Computed values

cubic BN (F-43m) doped with O on 3.12% of the N sites (2.7×10²¹ cm⁻³) (periodically repeated neutral dopants, lattice constants fixed at the undoped r2SCAN values, no SOC) was studied in HSE06 on r2SCAN geometries (remark: this method missed its lab check), where its rigid-band electron optical effective mass of the undoped host at equal carrier density equals 0.431 m0 and its unscreened Drude plasma frequency of the pure host with equivalent rigid-band electron doping equals 2.92 eV.
Within ωB97M-V//ωB97X-D3(BJ), the post-reaction complex for the gas-phase ligand metathesis InCl3 + In(CH3)3 → In(CH3)Cl2 + In(CH3)2Cl (total electron spin 0) (remark: not checked against measurements) is found to have an enthalpy relative to the separated reactants at 298 K of -197.1 kJ/mol.
F loss from RuF5* to give RuF4* and F* on the Al-terminated (100) facet of RuAl already carrying 22.3 Ru adatoms per nm² (A = 1.07 nm²) was studied in rev-vdW-DF2 (remark: this method missed its lab check on clean surfaces' barriers; the layer has a lower arrangement that the search missed; counts from the reactant's rearranged layer; the layer is metastable; further bonds break past the saddle), where its energy of the activated complex relative to the reactant in the gas phase equals -5.33 eV and its difference in gas-referenced transition-state energy between the covered and clean surfaces (covered − clean) equals 2.95 eV.
N occupying the oxygen site in amorphous 2:3:1 In-Ga-Zn oxide (Fermi level at the conduction band edge, reference states ½N2 and ½O2, oxygen site with original nearest neighbors Ga (1.98 Å) and In (2.14, 2.20, 2.28 Å)) was studied in HSE06 hybrid DFT (remark: a learned potential made the glass; not checked against measurements, and a related check on crystals missed; one site in one model), where its energy of formation for charge state +1 equals 4.60 eV.
Within DFT (PBEsol), flat-constrained layered hexagonal AlN with 2.08% P substitution on the anion sublattice (no applied stress or strain, modeled with an Al48PN47 cell) (remark: not checked against measurements) is found to have a lattice constant a of 3.315 Å and a c-axis length of 4.185 Å.
One H2O molecule in non-crystalline CaMgSi2O6 (at one cell's bottleneck, in a ring of 3 Ca, 1 Mg, 2 Si and 6 O atoms, centred 1.14 Å from the nearest atom of the undisturbed glass, closest contact H to O 1.37 Å) was studied in transition-state theory on r2SCAN+rVV10 (remark: not checked against measurements; a learned potential made the glass; bonds of the glass change; for the intact gas, which may also react with the glass; a lower path may be missing; uncertain by an order of magnitude or more; a real film may be far more permeable), where its log10(P in mol/m/s/Pa) for the given cell, dilute-gas regime, 200 °C equals -30.5, its log10(P in mol/m/s/Pa) for the given cell, dilute-gas regime, 400 °C equals -26.2 and its log10(P in mol/m/s/Pa) for the given cell, dilute-gas regime, 900 °C equals -21.7.
Within RPBE//r2SCAN+rVV10, the reaction Zr* + 4 F* + 2 THF(g) → Zr vacancy + ZrF4(THF)2(g) at a top Zr atom (originally bonded to 6 F; already out on the surface, 6.4 Å from its lattice site) on fluorinated m-ZrO2(-111) with 18.0 F/nm² (rebuilt surface structure, A_cell = 1.33 nm²) (remark: not checked against measurements; the last uptake includes an O atom's return to its site; the surface has many rebuilt forms, and lower ones may exist; the surface is metastable, as it has a lower form) is found to have an overall ΔE per removed atom of 0.14 eV.
Within r2SCAN-D4//ωB97X-D3(BJ), the post-reaction complex for the gas-phase ligand metathesis HfF4 + SiH2I2 → HfF3I + SiH2FI (total electron spin 0) (remark: not checked against measurements) is found to have an enthalpy relative to the separated reactants at 298 K of -49.2 kJ/mol.